Simulation summary

1. Σ3 (111)[1-10] symmetric tilt grain boundary in bcc Fe: r2SCAN (remark: not checked against measurements; r2SCAN probably overstates its magnetism; a lower structure may exist) work of separation W_sep to relaxed, clean crystal surfaces 4.14 J/m²